Computed values

r2SCAN gives the (130) surface of Pt3Si2 (space group Cmcm) a work function of 5.1 eV. r2SCAN+D4 predicts that the (010) surface of ZrTe5 (space group Cmcm) has a work function of 4.4 eV. r2SCAN predicts that the (101) Sr₂Cu₃Ge₅ surface (space group Ibam) has a work function of 3.7 eV. r2SCAN predicts that the (213̄1) Zr₂CoAl₃ surface (space group R3̄m) has a work function of 3.9 eV. r2SCAN+rVV10 predicts that the (101̄0) Lu₄AlN₃ surface (space group P6₃/mmc) has a work function of 3.0 eV. r2SCAN gives the (023) Ti₂VO₅ surface (space group Cmcm) a work function of 3.6 eV. r2SCAN gives the (10-11) surface of Sc2CdO (space group R-3m) a work function of 3.5 eV. RPBE gives the (100) In₂Sn₅Bi₂ surface (space group C2/m) a work function of 3.7 eV. RPBE predicts that the (103) surface of Ga2SbTe3 (space group Immm) has a work function of 4.5 eV. r2SCAN predicts that the (110) full-Heusler Co₂MnGa surface has a work function of 4.7 eV. r2SCAN gives the (201) surface of LaPtSi (space group P213) a work function of 3.5 eV. r2SCAN predicts that the (110) surface of Tb (space group Fm-3m) has a work function of 3.2 eV. Measurements on Tb (hcp, P63/mmc) find a work function of 3.09 eV (photoelectric). r2SCAN predicts that the (001) α-TiPd surface has a work function of 4.4 eV. r2SCAN predicts that the (100) Zr₂BN surface (space group I4₁/amd) has a work function of 3.9 eV. r2SCAN gives the (301) surface of Ni5Pd4 (space group I4/mmm) a work function of 4.7 eV. r2SCAN predicts that the (111) HfNb₂Mo surface (space group Fm3̄m) has a work function of 3.5 eV. r2SCAN predicts that the (411) Zr₅Al₃ surface (space group I4/mcm) has a work function of 3.8 eV. In experiments on Zr5Al3 (phase not stated), the work function is 3 eV (1550 K, approximate). r2SCAN predicts that the (101̄2) Sc₃Bi₂Te surface (space group P3̄m1) has a work function of 3.6 eV. r2SCAN predicts that the (132) Al₇Ti₈SbN₁₆ surface (space group P1̄) has a work function of 2.7 eV. r2SCAN predicts that the (150) surface of ThAuAl2 (space group Cmcm) has a work function of 4.0 eV. r2SCAN+rVV10 gives the (130) Hf₃CuO surface (space group Cmcm) a work function of 3.9 eV. PBEsol gives the (312) Hf₂Ge surface (space group I4/mcm) a work function of 3.9 eV. r2SCAN predicts that the (100) NiGeSb surface (space group P2₁/c) (different surface termination, without spin polarization) has a work function of 4.6 eV. r2SCAN+rVV10 gives the (001) ThCr₂Si₂C surface (space group P4/mmm) a work function of 3.0 eV.